Calculations on a Ca-on-Mg substitution (6-fold site) in orthorhombic PdMg₂O₄ (Imma, orthorhombic) (on 1 of 16 sublattice sites) with PBE0 yield a calculated widest gap near the Fermi level of 3.092 eV and a calculated gap between filled and empty levels of 3.092 eV. Calculations on Rb2NaInI4 (P2/m) with N12 yield a calculated widest gap near the Fermi level of 2.841 eV and a calculated gap between filled and empty levels of 2.841 eV. Calculations on an As-on-O substitution (2-fold site) in orthorhombic VCoO₄ (Cmcm, orthorhombic) (on 1 of 24 sublattice sites) with DFT-HSE06 yield a calculated widest gap near the Fermi level of 2.369 eV, a calculated gap between filled and empty levels of 2.369 eV, a net spin moment of the cell of 9 μB and a largest spin moment on one atom of 2.604 μB. Calculations on Si substituting for Ga (site 3 of 3) in InGa5P6 (Pmm2) (1 in 10) with WC yield a calculated widest gap near the Fermi level of 1.089 eV and a calculated gap between filled and empty levels of 0.000 eV. With optB88-vdW, we obtain for neutral Ga on the Sn site in monoclinic SnGaMgN₃ (Cc, monoclinic) (supercell of 36 atoms) a calculated widest gap near the Fermi level of 1.495 eV and a calculated gap between filled and empty levels of 0.000 eV. Calculations on orthorhombic Zn₃HgTe₄ (Pmm2, orthorhombic) with DD-r2SCANH yield a calculated widest gap near the Fermi level of 1.665 eV and a calculated gap between filled and empty levels of 1.665 eV. With r2SCAN0, we obtain for monoclinic Al₃Ga₃N₅P (Pm, monoclinic) a calculated widest gap near the Fermi level of 1.575 eV and a calculated gap between filled and empty levels of 1.575 eV. Calculations on Sn3Si5 (I-42m) with optB88-vdW yield a calculated widest gap near the Fermi level of 0.585 eV and a calculated gap between filled and empty levels of 0.585 eV. With DFT-HSE06, we obtain for trigonal Ga₅InAs₄Sb₂ (P3m1, trigonal) a calculated widest gap near the Fermi level of 0.235 eV and a calculated gap between filled and empty levels of 0.235 eV. Calculations on tetragonal ZnCdMg₆S₈ (P4/mmm, tetragonal) with RS-DDH yield a calculated widest gap near the Fermi level of 1.499 eV and a calculated gap between filled and empty levels of 1.499 eV. Calculations on monoclinic Bi₂Ba₂S₅ (C2/m, monoclinic) with DFT-HSE06 yield a calculated widest gap near the Fermi level of 2.004 eV and a calculated gap between filled and empty levels of 2.004 eV. Calculations on a Si-on-Mo substitution in 2H-MoS₂ (on 1 of 8 sublattice sites) with HSE06+D3(BJ) yield a calculated widest gap near the Fermi level of 0.862 eV and a calculated gap between filled and empty levels of 0.000 eV.